Ni<sub>2</sub>PtSi (nickel platinum silicide) (Pmc2<sub>1</sub>), with the lattice vectors of Ni<sub>2</sub>GeSi | DFT (r2SCAN) (remark: doubtful: the average over energy may be far from the value at the Fermi level itself, and can even change the other way) | density of states within about 0.2 eV of the Fermi level 0.376 states/eV per atom
NbBAsO (P4/nmm) | DFT (r2SCAN) | density of states within about 0.2 eV of the Fermi level 0.453 states/eV per atom
Cr<sub>5</sub>Ir intermetallic (P4/mmm), biaxial ε<sub>∥</sub> = -1.5%, (001) plane | DFT-PBEsol | density of states within about 0.2 eV of the Fermi level 1.049 states/eV per atom | spin polarisation near the Fermi level 4.57 % | energy relative to the unstrained cell 7.459 meV/atom | mean in-plane stress, positive in tension -6.372 GPa
Cr<sub>4</sub>FeAl<sub>2</sub>O (chromium iron aluminum oxide) (P-3m1) | TASK | density of states within about 0.2 eV of the Fermi level 0.758 states/eV per atom | spin polarisation near the Fermi level 29.92 % | largest spin moment on one atom 2.620 μB
Ge<sub>3</sub>Si<sub>4</sub>C<sub>3</sub> (Cm), biaxial ε<sub>∥</sub> = +1%, (100) plane | DFT (r2SCAN) | density of states within about 0.2 eV of the Fermi level 0.082 states/eV per atom | energy relative to the unstrained cell 1.927 meV/atom | mean in-plane stress, positive in tension 2.155 GPa
Hf<sub>3</sub>Ir<sub>2</sub>PdZnIn<sub>2</sub> (Amm2) | DFT-PBEsol | density of states within about 0.2 eV of the Fermi level 0.578 states/eV per atom
Mg<sub>6</sub>Co<sub>2</sub>Ag intermetallic (P-3m1) | optB86b-vdW | density of states within about 0.2 eV of the Fermi level 0.708 states/eV per atom | spin polarisation near the Fermi level -24.30 % | largest spin moment on one atom 0.712 μB
BaGe2 (P6/mmm) | rVV10+SOC | density of states within about 0.2 eV of the Fermi level 0.516 states/eV per atom
Ta<sub>2</sub>GeSeTe (P3m1) | r2SCAN+rVV10 | density of states within about 0.2 eV of the Fermi level 0.313 states/eV per atom
NbTi<sub>2</sub>SSe<sub>5</sub> (P3m1), biaxial ε<sub>∥</sub> = +2%, (0001) plane | hybrid DFT (HSE06) | density of states within about 0.2 eV of the Fermi level 0.298 states/eV per atom
V4AuAlB2 (P-6m2), on the lattice of V4AuAlC2 | TPSS | density of states within about 0.2 eV of the Fermi level 0.440 states/eV per atom
RbGeTe<sub>2</sub> (I4/mcm), with the lattice vectors of RbSnTe<sub>2</sub> | LAK | density of states within about 0.2 eV of the Fermi level 0.403 states/eV per atom